Mo-Ru compound MoRu₅ (space group Cm, #8)
functional: r²SCAN
density of states at the Fermi level: 0.81 per eV per atom

vanadium molybdenum telluride VMo₂Te₆ (space group C2/m, #12)
functional: r²SCAN+rVV10
density of states at the Fermi level: 0.37 per eV per atom

Sc-Mg-Rh compound Sc₂MgRh (space group Fm3̄m, #225)
functional: r²SCAN
density of states at the Fermi level: 0.79 per eV per atom

yttrium scandium iridium germanide YScIr₂Ge₄ (space group Immm, #71)
functional: r²SCAN
density of states at the Fermi level: 0.31 per eV per atom

In₄I₄Br (space group C2/m, #12)
functional: r²SCAN+rVV10
density of states at the Fermi level: 0.48 per eV per atom

Mg-Pt-Ag compound Mg₃PtAg₂ (space group P4/mmm, #123)
functional: r²SCAN
density of states at the Fermi level: 0.30 per eV per atom

TiTe3 (space group Cmcm)
functional: r²SCAN+rVV10
density of states at the Fermi level: 0.29 per eV per atom

Pt2O2F3 (space group C2/c)
functional: r²SCAN
density of states at the Fermi level: 0.20 per eV per atom

Yb-Ni compound Yb₂Ni₇ (space group R3̄m, #166)
functional: r²SCAN
density of states at the Fermi level: 1.67 per eV per atom

La-Sn compound La₅Sn₁₃ (space group Immm, #71)
functional: r²SCAN
density of states at the Fermi level: 0.38 per eV per atom

Sc-Hf-Ir compound ScHf₂Ir₉ (space group P4/mmm, #123)
functional: r²SCAN
density of states at the Fermi level: 0.91 per eV per atom

Pd-Pt-Zn compound Pd₂PtZn₆ (space group C2/c, #15)
functional: r²SCAN
density of states at the Fermi level: 0.22 per eV per atom

Sc-Co-Ag compound Sc₄Co₂Ag (space group R3̄m, #166)
functional: r²SCAN
density of states at the Fermi level: 0.60 per eV per atom

neodymium cobalt silicide NdCoSi₂ (space group Cmcm, #63)
functional: r²SCAN
density of states at the Fermi level: 0.47 per eV per atom

La3Pt8In (space group R3m)
functional: r²SCAN
density of states at the Fermi level: 0.56 per eV per atom

Co-Zn-Ga compound Co₆ZnGa₅ (space group Cmmm, #65)
functional: r²SCAN
density of states at the Fermi level: 0.25 per eV per atom

Ni-Pt compound Ni₃Pt (space group Cmcm, #63)
functional: r²SCAN
density of states at the Fermi level: 1.11 per eV per atom

barium palladium tin silicide BaPdSnSi₂ (space group I4mm, #107)
functional: r²SCAN
density of states at the Fermi level: 0.34 per eV per atom

Ta-Ir-Ga compound Ta₄Ir₅Ga (space group Pmmm, #47)
functional: r²SCAN
density of states at the Fermi level: 0.63 per eV per atom

Pb2PtPuO6 (space group C2/m)
functional: r²SCAN+U
density of states at the Fermi level: 0.11 per eV per atom

scandium hafnium tin carbide Sc₄Hf₂Sn₃C₃ (space group C2/c, #15)
functional: r²SCAN
density of states at the Fermi level: 0.30 per eV per atom

magnesium cobalt phosphide MgCo₂P (space group Pnma, #62)
functional: r²SCAN
density of states at the Fermi level: 0.34 per eV per atom

La-Eu-Pd compound LaEuPd₂ (space group Amm2, #38)
functional: r²SCAN
density of states at the Fermi level: 0.75 per eV per atom

Sc8PtAu2 (space group C2/m)
functional: r²SCAN
density of states at the Fermi level: 0.35 per eV per atom

Mo-Pd-Zn compound MoPd₉Zn₂ (space group P4/mmm, #123)
functional: r²SCAN
density of states at the Fermi level: 0.67 per eV per atom

Mg-In-Sn compound Mg₄In₄Sn₅ (space group I4/m, #87)
functional: r²SCAN
density of states at the Fermi level: 0.42 per eV per atom

Sc6MnGa5 (space group Immm)
functional: r²SCAN
density of states at the Fermi level: 0.67 per eV per atom

zirconium palladium silicide Zr₃Pd₇Si₄ (space group C2/m, #12)
functional: r²SCAN
density of states at the Fermi level: 0.49 per eV per atom

strontium rhodium gallium germanide SrRh₂GaGe (space group P4/nmm, #129)
functional: r²SCAN
density of states at the Fermi level: 0.40 per eV per atom

scandium zirconium osmium silicide Sc₂ZrOs₃Si₃ (space group Amm2, #38)
functional: r²SCAN
density of states at the Fermi level: 0.24 per eV per atom

Y-Pt-Ga compound Y₂Pt₄Ga₅ (space group Fmmm, #69)
functional: r²SCAN
density of states at the Fermi level: 0.25 per eV per atom

V4Ni5Rh4 (space group I4/m)
functional: r²SCAN
density of states at the Fermi level: 0.99 per eV per atom